{"formula": "zinc-blende InP", "sg": "F-43m", "case": "-2% biaxial strain in the (001) plane", "xc": "SCAN", "conduction-band effective mass [m_0]": 0.06, "measured": "unstrained InP (F-43m): electron mass = 0.077 m_e (at Γ)"}
{"formula": "AlB5N6", "sg": "P-62m, no. 189", "case": "-1.5% [1-100] uniaxial strain", "xc": "PBE+D3", "remark": "doubtful", "conduction-band effective mass [m_0]": 1.00}
{"formula": "ScInAl2O6", "sg": "R3, no. 146", "xc": "TPSS", "conduction-band effective mass [m_0]": 0.40}
{"formula": "α-NaVO3", "sg": "C2/c, no. 15", "case": "(001) in-plane biaxial strain of -1%", "xc": "GGA-PBE", "remark": "doubtful", "conduction-band effective mass [m_0]": 5.39}